We ran LDA (VWN) on AuCaPSr in No. 8 (remark: doubtful: it includes the strain energy of another functional's geometry) and found that its ΔH_mix relative to Sr2AuP (R3m) and Ca2AuP (R3m) is 13.23 meV/atom.